DFT results

Co3Ni (space group Pm-3m), (111) surface, 10.0 Å film by rev-vdW-DF2 -> density of states within about 0.2 eV of the Fermi level 1.150 states/eV per atom, largest spin moment on one atom 1.685 μB
tetragonal VCr4Al(101) slab (space group No. 123), 10.9 Å slab by PBEsol -> density of states within about 0.2 eV of the Fermi level 0.918 states/eV per atom, spin polarisation near the Fermi level 3.33 %, largest spin moment on one atom 0.380 μB
CaMgPd, (100) film, approx. thickness 14 Å, Sn instead of the outermost Mg by r²SCAN (remark: doubtful) -> density of states within about 0.2 eV of the Fermi level 0.431 states/eV per atom
rhombohedral W3Mo3Al2(10-10) slab (space group No. 155), 6.0 Å slab by PBEsol -> density of states within about 0.2 eV of the Fermi level 0.986 states/eV per atom
Ni2Ga2Al, (11-20) film, with a thickness of about 8 Å, orientation given in the ordered crystal's own axes by HSE06 -> density of states within about 0.2 eV of the Fermi level 0.323 states/eV per atom
FeAlGe (space group P4/nmm), (001) surface, 5.5 Å film by mTASK -> density of states within about 0.2 eV of the Fermi level 0.657 states/eV per atom
ScNi5Al4 (space group P4/mmm) by LDA -> density of states within about 0.2 eV of the Fermi level 0.496 states/eV per atom
CaPtGe (space group P21/c), (001) surface, 7.0 Å film by r²SCAN -> density of states within about 0.2 eV of the Fermi level 0.602 states/eV per atom